DFT results

formula & symmetry & case & functional & remark & result \\
\hline
AlTi$_{2}$YC & No. 123 & - & DFT (LDA) & - & volume 16 Å³/atom \\
RhYLiAs & No. 216 & - & PET-MAD-S 1.6 (machine-learned potential) & - & longitudinal speed of sound in a polycrystal 4.341 km/s; transverse speed of sound in a polycrystal 1.720 km/s; elastic Debye temperature 227.8 K \\
Pt$_{3}$YP & No. 99 & - & DFT-PBEsol & - & formation energy -1.0 eV/atom \\
Hf6O & P-31m & - & DFT-PBEsol & without LO-TO splitting & highest zone-center phonon frequency 425 cm-1 \\
CaTl$_{2}$GeS$_{4}$ & No. 121 & - & DFT-r2SCAN & - & volume 26 Å³/atom \\
HgBe3Se4 & P-43m & - & DFT-PBEsol & - & volume 20 Å³/atom \\
PbBeSb$_{2}$ & No. 122 & ε$_{biax}$ = +2% in the (100) plane & AM05 & - & calculated band gap 0.0 eV \\
ZnAu$_{2}$Zr & No. 123 & - & DFT-PBEsol & - & lowest optical phonon at the zone centre (negative if imaginary) 74.37 cm⁻¹; resistivity from phonons at 300 K (in the basal plane) 13.53 μΩ cm; resistivity from phonons at 300 K (along c) 19.62 μΩ cm; electron-phonon coupling constant λ 0.543; electrons' mean free path at 300 K 6.985 nm \\
TiNbGe & I4/mmm & on the lattice of TiVGe & DFT-r2SCAN & - & lowest optical phonon at the zone centre (negative if imaginary) 127.7 cm⁻¹ \\
PtK$_{4}$P$_{2}$S$_{8}$ & No. 2 & - & DFT-PBEsol & - & volume 26 Å³/atom \\
Al$_{5}$CoY & No. 123 & +3% axial strain in the [100] direction & DFT-PBEsol & - & calculated band gap 0.0 eV \\
WZrS$_{2}$Te$_{2}$ & No. 156 & - & rVV10 & without LO-TO splitting & highest zone-center phonon frequency 351 cm-1 \\
AgNb$_{5}$ & No. 65 & -1.5% axial strain in the [100] direction & HSEsol & - & volume 17 Å³/atom \\
AlInHfY & No. 99 & - & DFT-HSE06 & doubtful & mean Fermi velocity 3.935 10⁵ m/s \\
NaRbO$_{6}$ & No. 12 & - & DFT-r2SCAN & - & mean distance from the Na site to its 14 nearest neighbours 2.797 Å \\
CaAgRbH$_{4}$ & No. 107 & constrained to the RbKCaH$_{4}$ lattice & OFR2 & - & calculated band gap 1.8 eV \\
V$_{5}$Ge & No. 65 & - & DFT-PBEsol & - & bulk modulus 198 GPa \\
LiO8 & Cm & - & DFT-r2SCAN & doubtful: the cells may differ in a second way, such as a distortion that only some of them made, so their differences needn't come from the stated change & lowest optical phonon at the zone centre (negative if imaginary) -46.42 cm⁻¹ \\
V$_{2}$MgO$_{6}$ & No. 38 & - & PBEsol+U & - & calculated smallest direct gap 2.513 eV \\
LaCo3Cu2 & P6/mmm & - & DFT-PBEsol & - & density of states within about 0.4 eV of the Fermi level 0.937 states/eV per atom; spin polarisation near the Fermi level -55.12 %; largest spin moment on one atom 1.324 μB \\
Al$_{3}$Cu$_{3}$NbTa & No. 99 & ε$_{biax}$ = -1.5% in the (001) plane & DFT-PBEsol & - & calculated band gap 0.0 eV \\
Hg$_{3}$Cd$_{3}$Se$_{5}$Te & No. 156 & (10$\bar{1}$0)-plane biaxial strain: -1.5%, cell clamped out of plane & DFT-PBEsol & - & energy relative to the unstrained cell 4.637 meV/atom; mean in-plane stress, positive in tension -1.750 GPa \\
Nb$_{4}$AsP$_{3}$ & No. 25 & ε$_{biax}$ = -1.5% in the (001) plane & DFT-r2SCAN & without LO-TO splitting & highest zone-center phonon frequency 390 cm-1 \\
Cs2RbKCl3F & Pm & - & DFT-PBEsol & doubtful & hole mass (harmonic mean over directions) 2.598 m_e \\